tetratantalum hafnium pentacarbide in C2/m, No. 12, neutral V<sub>C</sub> center (next to 6 Ta), 30-atom supercell by GGA-PBEsol → D(E) averaged from about 0.4 eV below to about 0.4 eV above E<sub>F</sub> 0.296 states/eV per atom
ordered NbSe<sub>1.5</sub>Te<sub>0.5</sub> in P3m1, No. 156, Bi<sub>Se</sub> center (site 3 of 3), 16.7% Bi doping by PBE+D3(BJ) (remark: doubtful: the average over energy may be far from the value at the Fermi level itself, and can even change the other way) → D(E) averaged from about 0.4 eV below to about 0.4 eV above E<sub>F</sub> 0.729 states/eV per atom
Zr<sub>2</sub>NbCN<sub>2</sub> in Imm2, No. 44, O<sub>N</sub> center (site 1 of 2), 10% O doping by r²SCAN+rVV10 → D(E) averaged from about 0.4 eV below to about 0.4 eV above E<sub>F</sub> 0.331 states/eV per atom
Zn<sub>3</sub>SiGe<sub>2</sub>S<sub>9</sub>, 2D slab by GGA-PBEsol → D(E) averaged from about 0.4 eV below to about 0.4 eV above E<sub>F</sub> 0.244 states/eV per atom
W2MoSi6 in Fmmm, neutral Si vacancy (next to 3 Mo, 5 Si and 2 W), 27-atom cell by GGA-PBEsol → D(E) averaged from about 0.4 eV below to about 0.4 eV above E<sub>F</sub> 0.343 states/eV per atom
LiHg3 in P63/mmc, In substituting for Li, under +1.2% of biaxial strain in the (0001) plane, 1 in 6 by optB88-vdW → D(E) averaged from about 0.4 eV below to about 0.4 eV above E<sub>F</sub> 0.284 states/eV per atom
YIn<sub>3</sub>N<sub>4</sub> in Pm-3m, No. 221 by GGA-PBEsol (remark: doubtful: the average over energy may be far from the value at the Fermi level itself, and can even change the other way) → D(E) averaged from about 0.4 eV below to about 0.4 eV above E<sub>F</sub> 0.221 states/eV per atom
GaAlNP in Pmm2, Si substituting for N, 25% Si by AM05 (remark: doubtful: the average over energy may be far from the value at the Fermi level itself, and can even change the other way) → D(E) averaged from about 0.4 eV below to about 0.4 eV above E<sub>F</sub> 0.172 states/eV per atom
Re<sub>2</sub>MoO<sub>9</sub> in Cmmm, No. 65, neutral V<sub>Re</sub> center, 24-atom supercell by GGA-PBE (remark: doubtful) → D(E) averaged from about 0.4 eV below to about 0.4 eV above E<sub>F</sub> 0.325 states/eV per atom
ScMg2 in I41/amd by r²SCAN → D(E) averaged from about 0.4 eV below to about 0.4 eV above E<sub>F</sub> 0.759 states/eV per atom
NbMoCN in P3m1, No. 156, O<sub>C</sub> center, 25% O doping by rSCAN → D(E) averaged from about 0.4 eV below to about 0.4 eV above E<sub>F</sub> 0.363 states/eV per atom
MoSi<sub>2</sub>C<sub>3</sub> in P3m1, No. 156, In<sub>Si</sub> center (site 4 of 4), 25% In doping by rev-vdW-DF2 → D(E) averaged from about 0.4 eV below to about 0.4 eV above E<sub>F</sub> 0.363 states/eV per atom
312 MAX phase Ti<sub>3</sub>C<sub>2</sub>Ge, Zr<sub>Ti</sub> center (3-fold site), 5.56% Zr doping by r²SCAN → D(E) averaged from about 0.4 eV below to about 0.4 eV above E<sub>F</sub> 0.299 states/eV per atom
hR3-calcium disilicide, Ni<sub>Si</sub> center, (0001)-oriented, in-plane biaxial strain of -1.2%, 1 of 32 sites doped by LDA → D(E) averaged from about 0.4 eV below to about 0.4 eV above E<sub>F</sub> 0.278 states/eV per atom
Nb<sub>6</sub>CN<sub>2</sub> in P-3m1, No. 164, neutral V<sub>N</sub> center, 36-atom supercell by GGA-PBE → D(E) averaged from about 0.4 eV below to about 0.4 eV above E<sub>F</sub> 0.544 states/eV per atom
ordered Ba<sub>0.5</sub>Sr<sub>0.5</sub>TaO<sub>3</sub> in P4/mmm, No. 123 by GGA-PBE → D(E) averaged from about 0.4 eV below to about 0.4 eV above E<sub>F</sub> 0.242 states/eV per atom